Calculated properties

crystal, space group, system, functional, remark, result
beta-TeO3, -, biaxially strained by +1.2% in the (0001) plane, MN12-SX, -, calculated minimum vertical band gap 3.180 eV
Al4NAs3, Amm2, "(010) in-plane biaxial strain of +3%, no out-of-plane cell relaxation", GFN1-xTB (tight binding), doubtful: it relaxed to a cell whose proportions differ from the given one's by over 8%, strain-induced change in total energy 10.57 meV/atom; direction-averaged in-plane stress σip (positive for tension) 2.812 GPa
Zn2MgSrGe2, P-3m1, -, r²SCAN, -, minimum optical phonon frequency ω_min at the Γ point (imaginary modes negative) 48.91 cm-1
Ga4CO4, I-4, "+1.5% uniaxial strain along [110], other dimensions held", r²SCAN, -, strain-induced change in total energy 1.785 meV/atom; uniaxial stress σ (positive in tension) 2.951 GPa